With r²SCAN, we obtain for La$_2$Pd$_4$ZnP$_3$ (space group P$\bar{4}$m2, #115) an imaginary part of the interband dielectric function at 3 eV of 11 and an imaginary part of the interband dielectric function at 5 eV of 7.3. Calculations on Hf$_3$Ni$_{12}$Sn (space group P4/mmm, #123) with r²SCAN yield an imaginary part of the interband dielectric function at 3 eV of 20 and an imaginary part of the interband dielectric function at 5 eV of 9.0. With r2SCAN+rVV10, we obtain for La2YSb3 (space group Immm) an imaginary part of the interband dielectric function at 0.5 eV of 2.2, an imaginary part of the interband dielectric function at 0.75 eV of 9.6, an imaginary part of the interband dielectric function at 1 eV of 12, an imaginary part of the interband dielectric function at 1.25 eV of 13, an imaginary part of the interband dielectric function at 1.5 eV of 12 and an imaginary part of the interband dielectric function at 2 eV of 10. With r²SCAN, we obtain for ScPd$_5$Al$_4$ (space group P4/mmm, #123) an imaginary part of the interband dielectric function at 3 eV of 6.0 and an imaginary part of the interband dielectric function at 5 eV of 6.7.